Calculated properties

LAK on r2SCAN geometries run on low-density a-InGaZnO₄ (ρ = 5.53 g/cm³), O atom (bonded to 1 In, 1 Ga and 1 Zn; 2.69 Å from the defect) at an O vacancy holding one H (charge +1; as H on metal; the missing O was bonded to 2 In, 1 Ga and 1 Zn; nearest metals Ga at 1.7 Å, Zn at 2.0 Å, In at 2.6 Å, In at 2.9 Å and Ga at 3.2 Å) (remark: such values missed their lab check; a learned potential made the glass) finished: quadrupole coupling C_Q of ¹⁷O = 5.25 MHz